## CaNi2O3 (space group Immm)
HSE06 hybrid DFT results
total magnetic moment per atom: 0.7 μB/atom

## trigonal TlMgO$_6$Cl (space group #149)
RPA@r2SCAN results
enthalpy of formation: -0.3 eV per atom

## Ir5NiGe4 (space group Pm)
DFT (PBEsol) results
enthalpy of formation: -0.1 eV per atom

## NbIrAgAl (space group P42/mmc)
HSE06 hybrid DFT results
remark: doubtful: it includes the strain energy of another functional's geometry
enthalpy of formation: -0.3 eV per atom